methylated amorphous SiO2 (a model of SiOCH), with 2.8 Si-CH3 and 1.4 OH per nm², reaction BuPO3H2 → O2P(OH)Bu* + H* (by O-H scission, opening one of the surface's Si-O bonds; BuPO3H2 = butylphosphonic acid), 1.45 nm² cell, gas at 10 Pa / transition-state theory on HSE06-D3(BJ)//r2SCAN+rVV10 (remark: r2SCAN+rVV10 missed its lab check on sticking probabilities; a lower path may exist; one patch of a glass that a learned potential made; the slab may have a lower form; with estimated vibrations) / log10 of the rate constant of the reaction from the adsorbed state in s⁻¹ (250 °C) -4.5